| Compound | Case | Theory | Remark | Initial-state chemical shift of the O 1s binding energy from its mean in the defect-free film [eV] | O 1s binding energy shift in the initial-state approximation, relative to the same atom without the defect [eV] |
|---|---|---|---|---|---|
| amorphous InGaZnO4 | O atom (bonded to 2 In and 1 Ga; 3.14 Å from the defect) at an O vacancy holding two H (charge 0; as two H on metals; the missing O was bonded to 1 In, 1 Ga and 1 Zn; nearest metals Ga at 1.9 Å, Zn at 2.3 Å, In at 2.5 Å, Ga at 2.8 Å and Ga at 3.1 Å) | r²SCAN | not checked against measurements; a learned potential made the glass; includes a lasting rearrangement of the glass; with the core hole its sign may differ | 0.00 | 0.07 |